## monoclinic Au3 In1 O6 (space group C2/m)
r²SCAN results
cell volume per atom: 14.4 Å^3/atom

## rhombohedral Hf1 Lu2 S6 Sn1 (space group R3)
r2SCAN+rVV10 results
cell volume per atom: 23.5 Å^3/atom

## tetragonal gallium vanadate (GaVO$_4$) (space group P4$_2$/nmc)
r²SCAN results
cell volume per atom: 11.2 Å^3/atom

## trigonal Al8 P6 Te3 (space group P3m1)
r²SCAN results
cell volume per atom: 23.1 Å^3/atom

## GaBAs2 (space group Pna21)
r²SCAN results
cell volume per atom: 17.7 Å^3/atom

## rhombohedral As1 Br1 Mg2 (space group R-3m)
r²SCAN results
cell volume per atom: 22.9 Å^3/atom

## tetragonal Al3 Rh2 Ru2 Ti2 (space group I4/mmm)
r²SCAN results
cell volume per atom: 14.1 Å^3/atom

## tetragonal ordered In$_{0.5}$Ga$_{0.25}$Al$_{0.25}$As (space group I-4)
r²SCAN results
cell volume per atom: 25.4 Å^3/atom

## monoclinic Fe4 Ni1 Sn4 (space group C2/m)
r²SCAN results
cell volume per atom: 17.9 Å^3/atom

## Mg3N2 (space group R-3c)
r²SCAN results
cell volume per atom: 12.0 Å^3/atom

## triclinic O20 Si1 V7 (space group P1), no spin
r2SCAN+U results
cell volume per atom: 13.7 Å^3/atom

## monoclinic Ba2 Be1 N2 O2 Si1 (space group C2)
r2SCAN+rVV10 results
cell volume per atom: 14.1 Å^3/atom

## LaAc3O3(O2)3 (space group P-1), no spin
HSE results
cell volume per atom: 15.8 Å^3/atom

## tetragonal Co5 Sb5 Ta4 (space group I-4)
r²SCAN results
cell volume per atom: 18.1 Å^3/atom

## orthorhombic Ge2 P3 Rb1 Si1 (space group Pmc2$_1$)
HSEsol results
cell volume per atom: 25.5 Å^3/atom

## cubic As3 Ge4 Os3 (space group Im-3m)
r²SCAN results
cell volume per atom: 16.5 Å^3/atom